Computed values

Crystal  System  Method  Remark  Quadrupole coupling C_Q of ¹⁷O [MHz]
amorphous InGaZnO4 generated with a cooling rate of 3 K/ps  O atom (bonded to 3 Ga and 1 Zn; 3.68 Å from the defect) at interstitial H (charge +1; as a hydroxyl; nearest metals Ga at 2.3 Å, Ga at 2.4 Å, In at 2.6 Å, Ga at 3.0 Å and Ga at 3.0 Å)  HSE06 on r2SCAN geometries  such values missed their lab check; a learned potential made the glass  -3.52